First-principles data

Compound & Symmetry & Method & DOS within ~0.4 eV of E$_F$ [states/eV per atom] \\
\hline
orthorhombic NbS$_4$V & Cmmm & GGA-PBEsol & 0.651 \\